formula  space group  functional  optical dielectric constant (real part, 633 nm)  imaginary part of the dielectric constant at a wavelength of 633 nm
MgPdCuSi  No. 216  r2SCAN meta-GGA  7.7  7.3